Computed values

Formula; Symmetry; Functional; Mean atomic volume [Å3/atom]
BeRbSb; No. 187; DFT (PBEsol); 29.0